DFT results

[r²SCAN] cubic HfSeTe (F-43m, #216) (remark: doubtful: the gap is so narrow that the bands may be crossed or inverted): theoretical energy band gap = 0.05 eV
[SevenNet-0 (machine-learned potential)] triclinic Rb3KThSe4 (P1, #1): ΔE_mix vs. C2/m K4ThSe4 and C2/m Rb4ThSe4 = 2.390 meV per atom
[r²SCAN] B1 baria, oxygen-site phosphorus, 1 out of 16: M_tot per cell = 1 Bohr magnetons
[rSCAN] Cu (Fm-3m), Be substituting for Cu, 6.25% Be: near-Fermi-level density of states (DOS, window half-width ≈ 0.4 eV) = 0.284 states/eV per atom
[HSE06] trigonal dipalladium silicide (Pd2Si) (P31m, #157), palladium-site rhodium (4-fold site), 1 out of 18: near-Fermi-level density of states (DOS, window half-width ≈ 0.4 eV) = 0.210 states/eV per atom
[HSE06] tetragonal CaZnSi2N4 (I-4, #82), neutral missing calcium atom, 40-atom supercell, elemental reference states (remark: doubtful: it includes the strain energy of another functional's geometry): formation energy = 7.03 eV
[HSE06] trigonal HgZnSeTe(11-20) (P3m1, #156), 8.6 Å thick film: theoretical energy band gap = 1.81 eV
[PBEsol] orthorhombic Ti2OF5 (Imm2, #44): near-Fermi-level density of states (DOS, window half-width ≈ 0.4 eV) = 0.449 states/eV per atom, spin polarization near the Fermi level = 55.60 %, largest local magnetic moment (spin contribution) = 0.372 Bohr magnetons
[HSE06] Ba4SbTe2Cl (I4/mmm), (100) surface, 10.3 Å film: specific surface energy = 0.27 J/m2
[HSE06] AcTlI, neutral missing iodine atom in a sheet, periodic cell with 24 atoms (remark: doubtful): conduction band minimum below the vacuum level = 3.36 eV
[HSE06] rhombohedral FrIBrCl (R3m, #160): theoretical widest band gap in the vicinity of the Fermi level = 3.223 eV, theoretical gap between the highest occupied and lowest unoccupied levels = 3.223 eV
[r²SCAN] hexagonal La2PdSi3 (P6/mmm, #191), silicon-site lead, 1 out of 12: near-Fermi-level density of states (DOS, window half-width ≈ 0.4 eV) = 0.410 states/eV per atom